PBEsol gives Ta2NbN5 (Cmc21) a mean electron mass of 0.38 m_e.
PBEsol predicts that Sn3PtSe7S (Cm) (remark: doubtful: the gap is so narrow that the bands may be inverted) has a mean electron mass of 0.53 m_e.
vdW-DF-cx gives ordered Cs0.5Na0.5F (R-3m) a mean electron mass of 0.44 m_e.
LDA predicts that CdHg2Zn5S8 (Pm) has a mean electron mass of 0.12 m_e.